r2SCAN meta-GGA gives HfMo$_{5}$N$_{6}$ [C2/m, No. 12] a DOS within ~0.4 eV of E$_{F}$ of 0.352 states/eV per atom.